Calculated properties

Q: What does DFT (LDA) give for ordered Zr0.5Ti0.5I2.5Br0.5 in Cm, No. 8 (remark: doubtful: it includes the strain energy of another functional's geometry)?
A: The alloy formation enthalpy from the Amm2 parent compounds Zr2I5Br and Ti2I5Br is -5.009 meV/atom.